First-principles data

Task: estimate the r²SCAN result for Ga6 Pt3 Y1 (P21/m, no. 11).
Answer: average QTAIM atomic volume of Y 16.0 Å³, average QTAIM atomic volume of Pt 23.5 Å³ and average QTAIM atomic volume of Ga 14.7 Å³

Task: estimate the r²SCAN result for Mo1 Ta6 (C2/m, no. 12).
Answer: average QTAIM atomic volume of Ta 17.6 Å³ and average QTAIM atomic volume of Mo 18.2 Å³